First-principles data

crystal, space group, system, functional, remark, result
interstitial H at the (103)[010] symmetric tilt grain boundary in C11b MoSi2, -, one solute atom per 0.99 nm², r2SCAN, not checked against measurements, "ΔE_seg for the preferred segregation site, vs an interstitial site in bulk MoSi2 (<0 = bound) 0.05 eV"
amorphous ternary oxide containing indium and gallium in a mole ratio of 2 to 1, -, "O atom (bonded to 2 In and 1 Ga; 3.05 Å from the defect) at interstitial H (charge -1; as H on metal; nearest metals In at 1.9 Å, In at 1.9 Å, Ga at 2.3 Å, In at 3.2 Å and Ga at 3.3 Å)", HSE06 on r2SCAN geometries, such values missed their lab check; a learned potential made the glass; usually not the lowest form at this charge, ¹⁷O NMR quadrupolar coupling parameter C_Q 4.31 MHz
"orthorhombic ZrO2 (space group Pbca, antipolar)", -, "clamped to the polar phase's (101) plane at -3% biaxial strain, in its own lowest orientation", r2SCAN+rVV10, not checked against measurements, pseudocubic short-axis length 4.909 Å; intermediate axis length of the pseudocubic unit cell 5.066 Å; largest of the three pseudocubic cell lengths 5.256 Å
Si–H bond breaking in the native-oxide-on-silicon model Si(OSiH3)2(SiH3)–H by the HF2⁻ anion and NH4⁺ cation in aqueous solution, -, "3 further explicit waters, etchant at 1 mol/L, its parts already together, associative path", r2SCAN-D4/SMD//B3LYP-D4, this method missed its lab check, ΔG‡ at 25 °C (maximum rise in G from the reactants or any prior minimum) 47.2 kJ mol⁻¹; log10 of the per-bond transition state theory rate in s⁻¹ at 25 °C with 1 M preformed etchant complex 4.5
gas-phase protolysis Ti(N(CH3)2)3Cp + HI → Ti(N(CH3)2)3I + CpH, -, -, transition-state theory with Eckart tunneling on PW6B95-D3(BJ)//ωB97X-D3(BJ), the same calculation in ωB97M-V missed its lab check on rates; a far lower saddle may exist, log10 of the bimolecular rate constant in cm³/(molecule·s) at 100 °C (high-pressure limit) -27.4; log10 of the bimolecular rate constant in cm³/(molecule·s) at 200 °C (high-pressure limit) -24.6; log10 of the bimolecular rate constant in cm³/(molecule·s) at 300 °C (high-pressure limit) -22.7; log10 of the bimolecular rate constant in cm³/(molecule·s) at 400 °C (high-pressure limit) -21.4
reaction HF + SiH2(NH2)(SiH3) → SiH2F(NH2) + SiH4 in aqueous solution, -, "undissociated molecules at 1 mol/L in pure water, no explicit solvent", LC-ωPBE-D3(BJ)/SMD//B3LYP-D4, checked against only a few measurements; the continuum hydrates HF too weakly, free energy of reaction ΔGr (T = 25 °C) -141.3 kJ mol⁻¹
reaction Al(C2H5)Br* → Al(C2H5)* + Br* on Al-terminated D023-ZrAl3(110), -, -, harmonic transition-state theory on rev-vdW-DF2, this method missed its lab check on barriers, log10 of the forward rate constant in s⁻¹ at 200 °C 11.7; log10 of the forward rate constant in s⁻¹ at 300 °C 11.9; log10 of the forward rate constant in s⁻¹ at 400 °C 11.9; log10 of the backward rate constant in site⁻¹ s⁻¹ at 300 °C and unit coverages 11.1
aluminum nitride, -, "Fe atom occupying an Al lattice site, charge +1, spin 2, about C3v symmetry, nucleus: N with 1 Fe at 1.89 Å and 3 Al at 1.95 Å, 1.89 Å from the atom with the most spin", HSE06, -, nitrogen-14 hyperfine interaction tensor eigenvalue closest to zero 4.09 MHz; ¹⁴N HFC principal value Aii (second largest in magnitude) 4.09 MHz; largest-magnitude principal value of the ¹⁴N hyperfine tensor -7.07 MHz; core spin-polarisation contribution to the ¹⁴N Fermi contact term 2.50 MHz
ordered In0.25Al0.75As, No. 215, "Co atom occupying an In lattice site, an ordered alloy", r2SCAN, this charge state isn't settled, Bader charge on Co for defect charge state q = 0 0.51 e
reconstructed amorphous Al2O3 with F, -, "one impact of a neutral 5 eV H atom, incident along the normal, aimed at a point 0.1 Å from the highest Al atom, on a line that passes 0.84 Å from F 1.3 Å above the top and 0.10 Å from Al at the top, slab at 0 K", r2SCAN molecular dynamics, "not checked against measurements; one trajectory, not a mean; a learned potential made the glass", reflected H kinetic energy 4.28 eV; energy ratio E1/E0 of the scattered H projectile 85.6 %; outgoing angle of the reflected hydrogen atom with respect to the surface normal 55 °; lab-frame scattering angle of reflected H w.r.t. its incident direction 125 °
HfZrO4, Pc, "Sr on Hf's site next to Ta on Hf's site, an ordered alloy, in its lowest form at each charge", HSE06, not checked against measurements, "hydrostatic strain-induced shift in formation energy for charge state q = -1 at ΔV/V = -1.5%, with EF at the valence band maximum 214 meV; hydrostatic strain-induced shift in formation energy for charge state q = -1 at ΔV/V = +1.5%, with EF at the valence band maximum -212 meV; E_form(ε_biax = -2%) − E_form(ε_biax = 0), (001) plane, q = -1, EF = EV 337 meV; E_form(ε_biax = +2%) − E_form(ε_biax = 0), (001) plane, q = -1, EF = EV -381 meV; strain-induced shift in formation energy for charge state q = -1 with EF at the valence band maximum, uniaxial stress along [100], ε = -1% 31 meV; strain-induced shift in formation energy for charge state q = -1 with EF at the valence band maximum, uniaxial stress along [100], ε = +1% -37 meV"
a-InGaZnO (In:Ga:Zn = 5:1:3), -, "O atom (bonded to 2 In, 1 Ga and 1 Zn; 2.59 Å from the defect) at an O vacancy holding two H (charge 0; as two H on metals; the missing O was bonded to 2 In, 1 Ga and 1 Zn; nearest metals Zn at 2.1 Å, Ga at 2.1 Å, In at 2.2 Å, In at 2.3 Å and In at 3.4 Å)", LAK on r2SCAN geometries, such values missed their lab check; a learned potential made the glass, ¹⁷O NMR quadrupolar coupling parameter C_Q 2.13 MHz
La at the Σ3 (111)[1-10] symmetric tilt grain boundary in fcc Cu, -, "most stable site, one solute atom per 0.66 nm²", r2SCAN, -, shortest La–Cu interatomic distance involving the solute 2.68 Å; Bader partial charge of the La impurity atom 1.09 e; V_Voronoi of the La solute 14.1 Å³
gaseous MnEt(CO)5, -, name: pentacarbonyl(ethyl)manganese, binary-encounter-Bethe (BEB) theory on G0W0 levels//ωB97X-D3(BJ), not checked against measurements, peak total electron-impact ionisation cross-section 25.0 Å²; peak position of the electron-impact ionization cross section 90 eV
parallel bilayer of CdI2-type ZnBr2 on ZrS2 sliding from AbC AbC to AbC BcA stacking, -, "sites lettered from the bottom, anions in capitals, strained to a common lattice", r2SCAN+rVV10, not checked against measurements, "lattice parameter 3.695 Å; biaxial strain Δa/a0 of the ZrS2 sheet 0.49 %; biaxial strain of the CdI2-type ZnBr2 layer -0.79 %; electrostatic potential step change (top − bottom, in vacuum) -29.8 mV; switchable vertical polarization in 2D (half the absolute difference in areal dipole density between the two states) 0.132 pC/m; E_bind in the AbC AbC stacking 14.66 meV Å⁻²"
"SiO2 (nitrided) on SiC (4H polytype, (11-20) plane)", -, "interstitial H (charge +1; 1.9 Å into the 4H-SiC from the interface; nearest its centre are H at 0.0 Å, N at 1.0 Å and Si at 2.0 Å) in a stack", PBEsol on HSE06 geometries, atoms' shifts narrowly missed their lab check; one small model of the interface, "initial-state Si 2p XPS shift produced by the defect at a single atomic site 2.4 Å from its center 0.58 eV; initial-state Si 2p XPS shift produced by the defect at a single atomic site 2.5 Å from its center 0.58 eV; initial-state Si 2p XPS shift produced by the defect at a single atomic site 2.6 Å from its center 0.59 eV; initial-state O 1s XPS shift produced by the defect at a single atomic site 3.0 Å from its center 0.88 eV; initial-state O 1s XPS shift produced by the defect at a single atomic site 3.1 Å from its center 0.86 eV; initial-state ΔBE(N 1s) due to the defect (avg. of 2 atoms, 3.2 Å from defect center) 0.68 eV"